First-principles data

Compound  Space group  Method  Remark  Result
C6H8CdN10O4  #15  r2SCAN+rVV10  -  electric field gradient V_zz at Cd 7.72 ×10²¹ V/m²; asymmetry parameter η of the Cd EFG tensor 0.64
K2 O1 Se2 Ti1  #12  r2SCAN+rVV10  elastically unstable  density ρ 2.89 g/cm3
F1 Fr3 H2  #71  r2SCAN+rVV10  -  effective mass of holes in the b direction 0.60 m0; hole effective mass along [100] 1.4 m0; m_h* along c 5.5 m0
C5H4O2N4  #2  r2SCAN+rVV10  -  bandgap pressure coefficient α_P -96.1 meV/GPa; calculated volumetric deformation potential of the energy gap 1.57 eV; calculated a_V (lowest direct gap) 1.30 eV; modulus of hydrostatic compression 16.4 GPa